Simulation summary

Bi4Sb2S2Te7, Cd substituting for Bi (site 2 of 4) in a sheet, 12.5% Cd by HSE06 (remark: doubtful: the k-mesh, or the interpolation on it, may be too coarse) → calculated max. energy gap near EF 1.126 eV
MnPtSe4 in #12, nanosheet, 1 layer by rev-vdW-DF2+U (remark: not the ground state) → net magnetization 0.50 Bohr magnetons per atom
Ca2Pt3Zn in #166, neutral point defect N_i, 24-atom cell by HSE06 → density of states within about 0.4 eV of the Fermi energy 0.270 states/eV per atom
Mg3S5SeZn3 in #1 by MACE-MPA-0 (machine-learned potential) → Hill-averaged shear modulus GH 24.07 GPa, aggregate Young's modulus Y (VRH) 63.73 GPa, highest phonon frequency at q = 0 for the cell used in the calculation 335.3 1/cm, ΔE_mix vs. R3 Zn6S5Se and R3 Mg6S5Se 4.828 meV per atom, Poisson's ratio (Hill) 0.324, aggregate compressional wave velocity VP 5.403 km s⁻¹
Hf3NbN4 in R-3m, (11-20) surface, 4.7 Å film by optPBE-vdW → work function 3.96 eV
CoNi3Pt4 in I4/mmm by PBEsol → density of states within about 0.4 eV of the Fermi energy 1.406 states/eV per atom, spin polarization ratio near the Fermi energy -43.24 %, highest spin moment of any atom 1.904 μ_B, E_MAE (easy axis > 0) 0.618 meV per atom, K_MCA (> 0 for an easy axis) 7.688 MJ/m³, orbital moment m_orb of the most strongly magnetic element 0.105 μ_B
Ag4Mg8Pd2SiSn in #12 by PET-OMAD-S (machine-learned potential) → speed of sound (shear waves, polycrystal) 1.852 km s⁻¹, Debye temperature ΘD from the average sound velocity 238.8 K
Nb4Ru5Co in C2/m by r2SCAN → mean atomic volume 15.0 Å³/atom
B5As3Sb2 in C2 by PBEsol → aggregate compressional wave velocity VP 6.863 km s⁻¹, speed of sound (shear waves, polycrystal) 4.364 km s⁻¹, Debye temperature ΘD from the average sound velocity 577.4 K
zinc-blende GaSb in #216, point defect Mn_Ga, 1 in 16 by PBEsol → highest spin moment of any atom 3.775 μ_B
B2C8CuN8, point defect P_N (site 1 of 3) in a sheet, 1 in 8 by PET-OMat-S (machine-learned potential) → substitution energy 1.46 eV
SrWO4 in C2/c, Hf substituting for Sr, 1 in 4 by HSE06 → calculated max. energy gap near EF 3.858 eV, calculated HOMO-LUMO gap 0.352 eV
stannite Cu2Se4SnZn by HSE06 → calculated max. energy gap near EF 0.702 eV, calculated HOMO-LUMO gap 0.702 eV [experiment: Cu2Se4SnZn (I-4): band gap = 1.0 eV (direct)]
CoIrTa4 in #124, neutral point defect Co_Ir, 24-atom cell, from the pure elements by PBEsol → formation energy 0.26 eV
CuEuGa3 in #107 by PBEsol (remark: not the ground state) → density of states within about 0.2 eV of the Fermi energy 1.257 states/eV per atom, spin polarization ratio near the Fermi energy 73.37 %, highest spin moment of any atom 6.696 μ_B
Cd3Hg2Se5 in R3m, (11-20) surface, 6.5 Å film by HSEsol → EA 4.18 eV
NbSnTiZn in #47, neutral point defect Sn_Ti, 32-atom cell, from the pure elements by HSE06 (remark: doubtful: it includes the strain energy of another functional's geometry) → formation energy 1.76 eV
Ag2Au (100) in #71, 10.0 Å film by r2SCAN+SOC → calculated energy gap 0.00 eV
GaAlP2 in P2/m, (001) surface, 6.5 Å film by HISS → ionization energy 6.30 eV
Co2Rh3Ru in #156 by r2SCAN → net magnetization 0.57 Bohr magnetons per atom
Bi2CaSn2 in #166 by HSE06 → density of states within about 0.2 eV of the Fermi energy 0.061 states/eV per atom
Ga2SrTe4 in #66 by r2SCAN → E_form -0.89 eV atom⁻¹
MgCrO4 in C2/m, neutral O vacancy (site 2 of 5), 24-atom cell by HSE06 → calculated max. energy gap near EF 2.731 eV, calculated HOMO-LUMO gap 2.731 eV, M_tot per cell 2 μ_B, highest spin moment of any atom 1.548 μ_B
Cl6CsHgTl in #149 by r2SCAN → mean atomic volume 35.5 Å³/atom